First-principles data

r2SCAN+rVV10 shifted to the HSE06 gap predicts that YInS3 (P21/m, monoclinic) has an energy at which direct absorption first reaches 1 per micrometre of 3.25 eV, a calculated energy difference ΔE (absorption onset minus band gap) of 0.25 eV, an energy at which direct absorption first reaches 10 per micrometre of 3.68 eV, a linear absorption coefficient (direct transitions, 589 nm) of 0.00 per μm and a limiting efficiency of a 0.5-micrometre-thick solar cell based on the direct absorption spectrum of 2.4 %.
r2SCAN shifted to the HSE06 gap with spin–orbit coupling gives C12H10O12Pb3 (C2/c, monoclinic) an energy at which direct absorption first reaches 1 per micrometre of 5.01 eV, a calculated energy difference ΔE (absorption onset minus band gap) of 0.02 eV, an energy at which direct absorption first reaches 10 per micrometre of 5.24 eV, a linear absorption coefficient (direct transitions, 589 nm) of 0.00 per μm and a limiting efficiency of a 0.5-micrometre-thick solar cell based on the direct absorption spectrum of 0.0 %.